DFT results

Task: estimate the LDA result for Co2Pt [Cmcm] (magnetic moments in a 90° spiral).
Answer: net magnetic moment μ 0.00 μB/atom

Task: estimate the r2SCAN result for MnCo2Zn3 [Cmmm] (+1% biaxial strain in (001), no Poisson relaxation).
Answer: net magnetic moment μ 1.05 μB/atom

Q: What does HSE06 give for ZrVS2 [Pmma]?
A: The net magnetic moment μ is 0.43 μB/atom.

Task: estimate the PBEsol+SOC result for L12 TiCo3 [Pm-3m] (uniaxial strain ε = +0.75% along [111]).
Answer: net magnetic moment μ 0.62 μB/atom

Q: What does PBEsol+SOC give for YbFe2Ge2 [I4/mmm] (spin-polarized, FM) (remark: 4f moments left out)?
A: The net magnetic moment μ is 0.70 μB/atom.

Q: What does PBEsol give for Fe2Pd7 [P-31m]?
A: The net magnetic moment μ is 0.96 μB/atom.

Q: What does r2SCAN give for Mn4HgS4Te [Cm]?
A: The net magnetic moment μ is 2.00 μB/atom.

Q: What does PBEsol give for Pt4CoRhCu8 [P2/m]?
A: The net magnetic moment μ is 0.15 μB/atom.

Task: estimate the HSE06 result for Cu2Mn2TeO6 [C2/m] (remark: not the ground state).
Answer: net magnetic moment μ 0.73 μB/atom

Q: What does r2SCAN-L give for CoNi5In2 [I4/mmm]?
A: The net magnetic moment μ is 0.34 μB/atom.

Q: What does r2SCAN give for CaLa2RhO6 [R-3] ((0001)-plane biaxial strain: -1.5%)?
A: The net magnetic moment μ is 0.10 μB/atom.

Q: What does HSE03 give for CsKUBr6 [F-43m] ((111)-plane biaxial strain: +1.5%)?
A: The net magnetic moment μ is 0.22 μB/atom.